Calculated properties

* α-quartz SiO2 (P3221), vacancy of O next to interstitial H: HSE trap level E_t − E_v (+/-) 5.19 eV, trap depth E_c − E_t (+/-) 2.60 eV
* CuPt₃Sc₄ (R3̄m), neutral vacant platinum site, 3a position, fractional coordinates 0, 0, 0, platinum-rich environment: r²SCAN formation energy 2.3 eV
* ordered Mg₀.₂Hg₀.₈S (P3m1), (101̄0) slab, outermost layer Hg₅S₅, subsurface Mg₂Hg₃S₅, from the bulk band edges: r2SCAN+rVV10 ionization energy 5.9 eV
* C20H12Cd3N14S6 (P-1), (11-1) surface, ending in S over S and HS: r2SCAN+rVV10 surface energy 0.1 J/m2
* CdTe, complex formed by a bromine atom occupying a tellurium lattice site and a vacant cadmium site: r²SCAN relative energy of the most stable configuration found at 5.44 Å separation (q = -1, closest pair set to zero) 0.40 eV
* ordered Mg₀.₂Cd₀.₈Te (R3m), indium atom occupying a cadmium lattice site, Wyckoff position 3a (0, 0, 0.2): DD-RSH-CAM (remark: further charges may be stable) trap level E_t − E_v (+/-) 2.20 eV, trap depth E_c − E_t (+/-) 0.03 eV
* Os₄NdB₄ (P4₂/n), (110) slab, outermost layer half a plane of Nd, subsurface B: r²SCAN shift of the outer Nd atoms toward the vacuum, relative to the slab midplane -0.25 Å
* AgPt₂Ca₂ (Immm), (011) slab, outermost layer half a plane of Ag, subsurface Pt: r²SCAN half the trace of the surface stress tensor (tensile positive) 0.8 N/m
* hexagonal La₂O₃ (P3̄m1), iron atom occupying a lanthanum lattice site: r2SCAN with HSE06 band edges (remark: further charges may be stable) number of unpaired electrons (q = -3) 2
* BiAgF₄ (I4₁/amd), (101) slab, outermost layer half a plane of F, subsurface Ag: r²SCAN surface energy 0.4 J/m2
* NaCaSiO3(OH) (P21), interstitial Si: HSE trap level E_t − E_v (4+/2+) 3.07 eV, trap depth E_c − E_t (4+/2+) 3.22 eV
* Ta₂Sr₃O₈ (C2/c), (110) slab, outermost layer SrO₂, subsurface O, from the bulk band edges: HSE ionization energy 5.7 eV
* BaLi₃NaB₆O₁₂ (R3̄), (011̄2) slab, outermost layer O, subsurface B: r²SCAN surface energy 0.8 J/m2
* Be2TeS (I-42d), Li on Be's site: r2SCAN with HSE06 band edges (remark: further charges may be stable) ZPL energy for electron capture by the 0 charge state 2.25 eV
* LiScO2 (I41/amd), interstitial Sc, in the growth that favours it most: r2SCAN with HSE06 band edges (remark: further charges may be stable) formation energy with the Fermi level at midgap -2.91 eV
* ZnSeO₃ (Pbca), (100) slab, outermost layer O, subsurface Se, from the bulk band edges: HSE ionization energy 8.3 eV
* double perovskite PtZnLa₂O₆, Pt–Zn exchange defect, charge: 0: r²SCAN energy required to interchange two atoms on nearby lattice sites 1.33 eV
* CuAg₂AsS₄ (I4̄), (110) slab, outermost layer half a plane of AgCu, subsurface S, from the bulk band edges: r²SCAN CBM depth below vacuum 5.0 eV
* VP₂ (C2/m), (100) slab, outermost layer P, subsurface P and V: r²SCAN surface energy 1.8 J/m2
* ordered Mg₀.₁₂₅Zn₀.₈₇₅Se (F4̄3m), neutral vacant zinc site, Wyck. 4b, frac. coords. 0.5 0.5 0.5, Zn-rich environment: r²SCAN unrelaxed formation energy E_f 3.96 eV
* ordered GaAs₀.₂₅P₀.₇₅ (P4̄3m), vacant gallium site: r2SCAN with HSE06 band edges (remark: further charges may be stable) zero-phonon line for hole capture in charge state -3 1.07 eV, structural relaxation energy after a defect of charge -3 captures a hole 0.17 eV, average phonon energy ⟨ħω⟩ for hole trapping at a defect of charge -3 23 meV, lower limit of the Huang-Rhys parameter for hole capture at q = -3 7.3, ΔE_b (classical, nonradiative hole capture, q = -3) 1.20 eV, emission maximum assuming radiative hole capture by a center of charge -3 0.90 eV
* PtCuBiS₃ (P2₁2₁2₁), fluorine atom occupying a sulfur lattice site, 4a site, fractional coordinates 0.24, 0.13, 0.91, growth limit where the defect forms most readily: r2SCAN with HSE06 band edges formation energy (charge +1, Fermi level at VBM) 0.67 eV, formation energy (charge 0, Fermi level at VBM) 1.77 eV, formation energy (charge -1, Fermi level at VBM) 2.53 eV
* m-ZrO₂, complex formed by a germanium atom occupying a zirconium lattice site and a scandium atom occupying a zirconium lattice site: PBE0 (remark: the host may rearrange around Ge_Zr–Sc_Zr(+1)) E_bind for Ge_Zr (q = +1) + Sc_Zr (q = 0) → (Ge_Zr–Sc_Zr) (q = +1) (positive means attraction) 0.32 eV
* Tutton salt Cs₂Cr(SO₄)₂·6H₂O, (102̄) slab, outermost layer H, subsurface O, half a plane of H, half a plane of H, H and O: r2SCAN+U magnetization integrated within the sphere around each topmost Cr atom 3.11 μB
* ordered In₀.₁₂₅Al₀.₈₇₅N (Cm), nickel atom occupying an indium lattice site: HSE trap level E_t − E_v (+/0) 0.16 eV, trap depth E_c − E_t (+/0) 4.39 eV, trap level E_t − E_v (0/-) 2.27 eV, trap depth E_c − E_t (0/-) 2.28 eV
* BaSi₇P₁₀ (P1), lanthanum atom occupying a barium lattice site, growth conditions most conducive to defect formation: r2SCAN with HSE06 band edges formation energy (charge +1, Fermi level at VBM) -0.50 eV, formation energy (charge 0, Fermi level at VBM) 0.85 eV
* HgZn2Se3 (Cc), Hg vacancy: r2SCAN+rVV10 with HSE06 band edges trap level E_t − E_v (2+/0) 0.17 eV, trap depth E_c − E_t (2+/0) 1.26 eV, trap level E_t − E_v (0/2-) 0.35 eV, trap depth E_c − E_t (0/2-) 1.08 eV
* GaRu₅Sc₂Si₂ (P4/mbm), Mg in dilute solid solution: r²SCAN (remark: it replaces Sc; with a chemical potential of -1.54 eV for the replaced atom) E_sol relative to the pure solute element 0.12 eV
* CdNd₂Ge₂ (P4/mbm), (100) slab, outermost layer half a plane of Cd, subsurface Ge: r²SCAN half the trace of the surface stress tensor (tensile positive) 0.3 N/m
* WSnCu₆Se₈ (F4̄3m), copper on the tin site: r2SCAN with HSE06 band edges (remark: further charges may be stable) number of unpaired electrons (q = -1) 2
* BaCaC₂O₆ (P321), potassium atom occupying a barium lattice site: r2SCAN with HSE06 band edges (remark: further charges may be stable) trap level E_t − E_v (0/-) 1.57 eV, trap depth E_c − E_t (0/-) 4.53 eV
* In₂ZnIr₅B₂ (P4/mbm), neutral vacant boron site, boron-rich environment: r²SCAN unrelaxed formation energy E_f 0.64 eV, change in total magnetic moment 0.0 μB